Computed values

Task: estimate the DD-RSH-CAM result for an O-for-P substitution in cubic aluminum phosphide (remark: this method missed its lab check).
Answer: (+/0) donor level above the valence band 1.84 eV, donor ionization energy (+/0) 0.65 eV, acceptor ionization energy (0/-) 2.09 eV and (0/-) acceptor level below the conduction band 0.40 eV

Task: estimate the G0W0@r2SCAN + r2SCAN relaxation energies result for As in an interstitial position in HZO (Cmmm) (remark: a lower state may be missing; a charge may not be stable; the host's gap may be too narrow; the carriers probably lie mostly on the host's atoms; not converged with the cell's size; not checked against measurements).
Answer: (3-/4-) transition level above the valence band 5.00 eV

Q: What does hybrid DFT (HSE06) give for H in an interstitial position complexed with an As-for-Si substitution in quartz (silica) (P3221) (spin magnetic moments of 1 and 0 μB in charge states +1 and 0, respectively, metastable in charge state +1) (remark: it has rearranged away from the named sites; one charge is never the lowest (negative U))?
A: The (+/0) donor level above the valence band is 1.37 eV and the donor ionization energy (+/0) is 6.45 eV.

Task: estimate the r2SCAN with HSE06 band edges + a hydrogenic model with r2SCAN's band mass result for Li in an interstitial position in α-alumina (R-3c) (remark: a lower state may be missing; the host's gap may be too narrow).
Answer: (+/0) donor level above the valence band 8.06 eV and donor ionization energy (+/0) 0.05 eV

Q: What does r2SCAN+rVV10 give for substitutional Mn on the Se site in freestanding 2H-WSe2 monolayer (remark: such values missed their lab check)?
A: The (+/0) donor level above the valence band is -0.13 eV, the donor ionization energy (+/0) is 1.83 eV, the vacuum-aligned ε(+1/0) is -5.47 eV, the acceptor ionization energy (0/-) is 1.71 eV, the (0/-) acceptor level below the conduction band is -0.01 eV and the vacuum-aligned ε(0/-1) is -3.63 eV.

Task: estimate the hybrid DFT (HSE06) result for H in an interstitial position complexed with a Li-for-Al substitution in aluminum nitride (most stable configuration of each charge state) (remark: not checked against measurements).
Answer: acceptor ionization energy (0/-) 1.07 eV, pressure coefficient of the energy separation from the VBM up to the (0/-1) level -4 meV/GPa and pressure coefficient of EC − ε(0/-1) 47 meV/GPa

Q: What does DFT (r2SCAN) give for a Sn-for-Mg substitution in magnesium oxide (most stable configuration of each charge state) (remark: not checked against measurements)?
A: The (2+/0) transition level above the valence band is 3.71 eV, the pressure coefficient of the energy separation from the VBM up to the (+2/0) level is 27 meV/GPa and the pressure coefficient of EC − ε(+2/0) is 35 meV/GPa.

Task: estimate the hybrid DFT (HSE06) result for a N antisite on the Si site in β-silicon nitride (net magnetization 1 μB (q = -2), 0 μB (q = -3)).
Answer: (2-/3-) triple acceptor level above the valence band 3.88 eV and (2-/3-) triple acceptor level below the conduction band 1.89 eV

Task: estimate the hybrid DFT (HSE06) result for an Au-for-Hf substitution in hafnium oxide (Pca21) (remark: spin-orbit coupling matters here, and is left out; less sure for a partly filled d or f shell; the host's gap may be too narrow).
Answer: (+/0) donor level above the valence band 1.27 eV, donor ionization energy (+/0) 4.81 eV, acceptor ionization energy (0/-) 1.52 eV, (0/-) acceptor level below the conduction band 4.56 eV, (-/2-) double acceptor level above the valence band 3.06 eV and (-/2-) double acceptor level below the conduction band 3.02 eV

Task: estimate the hybrid DFT (HSE06) result for Mn in an interstitial position in germanium (net magnetization 5 μB (q = +2), 4 μB (q = +1)).
Answer: (2+/+) double donor level above the valence band 0.47 eV and (2+/+) double donor level below the conduction band 0.32 eV

Q: What does hybrid DFT (HSE06) give for an extra C atom at an interstitial site inside free-standing monolayer InSe (remark: such values missed their lab check)?
A: The (-/2-) double acceptor level above the valence band is 2.51 eV, the (-/2-) double acceptor level below the conduction band is -0.24 eV and the vacuum-aligned ε(-1/-2) is -3.93 eV.

Q: What does r2SCAN+rVV10+SOC give for W on S's site in free-standing monolayer 2H-MoS2 (remark: such values missed their lab check)?
A: The acceptor ionization energy (0/-) is 1.69 eV, the (0/-) acceptor level below the conduction band is 0.04 eV and the vacuum-aligned ε(0/-1) is -4.43 eV.

Task: estimate the DD-RSH-CAM result for an Er-for-C substitution in 4H-silicon carbide (substitutional site 2a, coordination number 4 with Si ligands, mean bond length at the site 1.89 Å) (remark: a charge may not be stable; an unsure finite-size correction; this method missed its lab check; 4f levels left out).
Answer: (5+/4+) transition level above the valence band 0.15 eV and (5+/4+) transition level below the conduction band 3.19 eV

Task: estimate the DD-RSH-CAM result for a Nb-for-Ge substitution in rhombohedral germanium telluride (remark: spin-orbit coupling matters here, and is left out; less sure for a partly filled d or f shell; a charge may not be stable; this method missed its lab check).
Answer: (+/0) donor level above the valence band 0.09 eV and donor ionization energy (+/0) 0.46 eV

Q: What does hybrid DFT (HSE06) give for an As-for-Ta substitution in ferroelectric lithium tantalate (remark: the host's gap is unsure)?
A: The (+/0) donor level above the valence band is 0.88 eV, the donor ionization energy (+/0) is 4.60 eV, the (0/2-) transition level above the valence band is 3.78 eV and the (0/2-) transition level below the conduction band is 1.71 eV.

Q: What does DD-r2SCAN give for a K-for-Zn substitution in zinc oxide (most stable configuration of each charge state) (remark: not checked against measurements)?
A: The acceptor ionization energy (0/-) is 0.86 eV, the pressure coefficient of the energy separation from the VBM up to the (0/-1) level is -15 meV/GPa and the pressure coefficient of EC − ε(0/-1) is 31 meV/GPa.

Q: What does G0W0@r2SCAN + r2SCAN+rVV10 relaxation energies give for a Ru-for-Mo substitution in hexagonal molybdenum ditelluride (remark: less sure for a partly filled d or f shell; a charge may not be stable; not converged with the cell's size; not checked against measurements)?
A: The (2+/+) double donor level above the valence band is 0.11 eV.

Task: estimate the DD-r2SCAN result for a N monovacancy complexed with a Si-for-Ga substitution in gallium nitride (spin magnetic moments of 1 and 0 μB in charge states +3 and +2, respectively, metastable in charge state +3) (remark: one charge is never the lowest (negative U); the pair isn't bound at some charges).
Answer: (3+/2+) triple donor level above the valence band 0.37 eV and (3+/2+) triple donor level below the conduction band 3.32 eV

Q: What does G0W0@r2SCAN + r2SCAN relaxation energies give for a H-for-O substitution in disilicon dinitride oxide (Cmc21) (remark: the carriers may be the host's own; the host's gap may be too narrow; the carriers probably lie mostly on the host's atoms; not converged with the cell's size; not checked against measurements)?
A: The (+/-) transition level above the valence band is 4.28 eV.

Q: What does r2SCAN with HSE06 band edges + a hydrogenic model with r2SCAN's band mass give for a Br-for-O substitution in anatase (titanium dioxide) (remark: the host's gap is unsure; this method missed its lab check)?
A: The (+/0) donor level above the valence band is 3.63 eV and the donor ionization energy (+/0) is 0.00 eV.

Q: What does hybrid DFT (HSE06) give for a Co-for-B substitution in cubic boron nitride (remark: less sure for a partly filled d or f shell; a charge may not be stable; the host's gap may be too narrow; this method missed its lab check)?
A: The (2+/+) double donor level above the valence band is 0.01 eV and the (2+/+) double donor level below the conduction band is 5.78 eV.

Q: What does DFT (r2SCAN) give for a single N-for-O substitution in a low-density model of amorphous InGaZnO4 at 4.75 g/cm³ (fourfold oxygen site, bonds of 1.84 and 2.02 Å to Ga, 2.25 Å to In and 2.35 Å to Zn before defect formation) (remark: a learned potential made the glass; not checked against measurements, and a related check on crystals missed; one site in one model)?
A: The (+/-) transition level above the valence band is 0.72 eV.

Task: estimate the HISS result for B in an interstitial position in silicon (net magnetization 0 μB (q = +1), 1 μB (q = 0)) (remark: one charge is never the lowest (negative U); this method missed its lab check).
Answer: (+/0) donor level above the valence band 1.10 eV and donor ionization energy (+/0) 0.32 eV
As measured, Si (Fd-3m) has a defect level below the conduction band of 0.13 eV (single crystal, for B, donor, (0/+), interstitial boron, negative-U centre, electron-irradiated, DLTS and ESR) and a defect level below the conduction band of 0.13 eV (for B, interstitial B, single donor (0/+), negative-U).

Task: estimate the PBEsol on r2SCAN geometries result for an interstitial Ru atom in fluorinated silicate glass (SiOF) containing 7% F (most stable site in each amorphous cell, cell-averaged) (remark: not checked against measurements; the glass is a bond-switching model; inside a band).
Answer: (3+/2+) triple donor level above the valence band -0.59 eV

Task: estimate the r2SCAN with HSE06 band edges result for a Rh-for-La substitution in hexagonal lanthanum oxide (remark: less sure for a partly filled d or f shell; r2SCAN misplaces the host's 4f levels; a charge may not be stable; an unsure finite-size correction; the carriers may be the host's own; the host's gap may be too narrow).
Answer: (6+/5+) transition level above the valence band 0.21 eV and (6+/5+) transition level below the conduction band 5.07 eV

Q: What does G0W0@r2SCAN + r2SCAN relaxation energies give for a substitutional Ni impurity in cubic diamond (carbon) (remark: less sure for a partly filled d or f shell; the host's gap may be too narrow; a doubtful quasiparticle; not converged with the cell's size; not checked against measurements)?
A: The (+/0) donor level above the valence band is 2.01 eV.

Task: estimate the DD-r2SCAN result for interstitial H next to interstitial O in beta-Ga2O3 (C2/m) (in its lowest form at each charge) (remark: the pair may not be bound; not checked against measurements).
Answer: (2+/+) double donor level above the valence band 1.51 eV, pressure coefficient of the energy separation from the VBM up to the (+2/+1) level -8 meV/GPa and pressure coefficient of EC − ε(+2/+1) 53 meV/GPa

Task: estimate the hybrid DFT (HSE06) result for interstitial P in zinc-blende AlAs (F-43m) (remark: a lower state may be missing; the guest may have taken a host atom's site; this method missed its lab check).
Answer: (+/-) transition level above the valence band 0.99 eV and (+/-) transition level below the conduction band 1.10 eV

Task: estimate the r2SCAN with HSE06 band edges + a polaron self-interaction correction result for Mg in an interstitial position in t-zirconia (remark: a lower state may be missing; the host's gap may be too narrow).
Answer: (2+/+) double donor level above the valence band 5.02 eV and (2+/+) double donor level below the conduction band 0.69 eV

Q: What does r2SCAN+rVV10 give for Pd on Pt's site beside a vacancy of Se in free-standing monolayer 1T-PtSe2 (remark: such values missed their lab check)?
A: The (-/2-) double acceptor level above the valence band is 2.22 eV, the (-/2-) double acceptor level below the conduction band is -0.65 eV and the vacuum-aligned ε(-1/-2) is -3.73 eV.

Q: What does G0W0@r2SCAN + r2SCAN relaxation energies give for Mo in an interstitial position in zeta-niobium pentoxide (remark: a lower state may be missing; less sure for a partly filled d or f shell; the host's gap is unsure; not converged with the cell's size; not checked against measurements)?
A: The (+/0) donor level above the valence band is 3.24 eV.

Task: estimate the HSEsol result for Li on Be's site in wurtzite BeO (P63mc) (in its lowest form at each charge) (remark: not checked against measurements).
Answer: (+/0) donor level above the valence band 0.06 eV, pressure coefficient of the energy separation from the VBM up to the (+1/0) level -5 meV/GPa and pressure coefficient of EC − ε(+1/0) 55 meV/GPa